With r2SCAN+rVV10, we obtain for a nanosheet of MgSn2GeO4 in #6 (1 layer) a cleaving energy of 0.46 J/m². Calculations on the ordered Hf0.5Ti0.5O2(100) surface in #31 (7.8 Å film) with TPSS (remark: doubtful: it includes the strain energy of another functional's geometry) yield a γ_surf of 0.50 J/m². Calculations on the MoSiC2(11-20) surface in #156 (6.2 Å film) with PET-MAD-S 1.6 (machine-learned potential) yield a γ_surf of 1.92 J/m². With LAK, we obtain for Sr substituting for Gd in GdCl3 (gadolinium chloride) in #176 (16.7% Sr) a net spin magnetisation per cell of 34.02 μB and a largest atomic spin magnetic moment of 6.719 μB.